r²SCAN gives AlGa2B2N5 (#44) (remark: doubtful) a hole mass (harmonic mean over directions) of 0.794 m_e.
PET-OMat-S (machine-learned potential) predicts that Lu2S2Te (Immm) has an energy of formation of -1.83 eV per atom.
r²SCAN predicts that Nb5C4N (#166) has a bulk modulus of 309 GPa.
r²SCAN gives BaSrHgGe (F-43m) a bulk modulus of 34 GPa.
MEAM (force field) predicts that Fe3Mn (#166) has a lowest optical phonon at the zone centre (negative if imaginary) of 90.65 cm⁻¹.
GGA-PBEsol predicts that InMg3Zn4La4 (#6) (on the lattice of La4Zn4Al3In) has a density of states within about 0.4 eV of the Fermi level of 0.800 states/eV per atom.
r²SCAN predicts that Cu3Na3P2Se2S6 (#1) has an energy of formation of -0.66 eV per atom.
MACE-MPA-0 (machine-learned potential) gives Ni6TaAs (#123) a lowest optical phonon at the zone centre (negative if imaginary) of 93.61 cm⁻¹.
GGA-PBEsol gives Sc5GaTe4 (I4/m) a volume of 23.8 Å³ per atom.
sX-LDA gives Hg2SeTe (#24) (remark: doubtful: it includes the strain energy of another functional's geometry) an energy relative to the P-4m2 order with 33% unlike pairs of -1.557 meV/atom.
r²SCAN predicts that Al3Zr2 (#43) (-1% biaxial strain in the (001) plane) has a reflectance at 589 nm of 50.95 %, a refractive index at 589 nm of 3.393, an extinction coefficient at 589 nm of 2.894, a refractive index at 193 nm of 1.730 and an extinction coefficient at 193 nm of 2.711.
HSE03 gives Cd2Zn2Y2Mg (#2) (P-1 order with 29% unlike pairs) a computed band gap of 0.00 eV.
GGA-PBEsol gives Ga5Te6 (C2/m) (remark: without LO-TO splitting) a top optical phonon of 175 cm⁻¹.
rev-vdW-DF2 gives BiBa2Sb3Se8 (#8) (remark: doubtful: the gap is so narrow that the bands may be crossed or inverted) a computed band gap of 0.14 eV.
GFN1-xTB (tight binding) predicts that SiSn (#186) has an elastic constant C44 of 19.70 GPa, a Poisson's ratio (Hill average) of 0.340, a Vickers hardness (empirical estimate) of 3.461 GPa, a longitudinal speed of sound in a polycrystal of 4.613 km/s, a transverse speed of sound in a polycrystal of 2.273 km/s and an elastic Debye temperature of 251.8 K.
rVV10 gives C13H6Se12 (#2) (remark: doubtful: the gap is so narrow that the bands may be inverted) a mean electron mass of 1.98 electron masses.
GFN1-xTB (tight binding) gives Ga4In3P6As (#160) a volume of 23.9 Å³ per atom.
r²SCAN gives AlFeLa2O6 (#12) a shortest distance from La to its first shell of neighbours of 2.406 Å and a longest distance from La to its first shell of neighbours of 2.537 Å.
DFT-LDA gives GaSbAl4N2P4 (#8) a mean electron mass of 0.33 electron masses.
r²SCAN predicts that V9S8 (#1) has a computed band gap of 0.00 eV.
GGA-PBEsol gives TiIrCuIn (F-43m) (-1.6% biaxial strain in the (111) plane) a density of states within about 0.2 eV of the Fermi level of 0.827 states/eV per atom, a mean Fermi velocity of 2.890 10⁵ m/s, an energy relative to the unstrained cell of 6.358 meV/atom and a mean in-plane stress, positive in tension of -4.036 GPa.
PBEsol+DMFT gives VMgO3 (#63) (+0.8% biaxial strain in the (100) plane) a largest lasting moment of a d shell in the paramagnet of 1.012 μB and a largest instantaneous moment of a d shell of 1.585 μB.
HSE predicts that Ni2Sc7Te2 (#44) (+1.5% uniaxial strain along [100]) has a density of states within about 0.4 eV of the Fermi level of 0.595 states/eV per atom, an energy relative to the unstrained cell of 1.593 meV/atom and a uniaxial stress, positive in tension of 1.547 GPa.
DFT-LDA gives VLiPO5 (#39) (remark: doubtful: it includes the strain energy of another functional's geometry) an energy of formation of -2.56 eV per atom.